Formula & Functional & Remark & Segregation energy from its most stable site in bulk Mo (negative if bound) [eV] \\
\hline
diffusion of manganese along the Σ3 (111)[1$\bar{1}$0] symmetrical tilt grain boundary in body-centered cubic molybdenum & r2SCAN & this method missed its lab check & -0.55 \\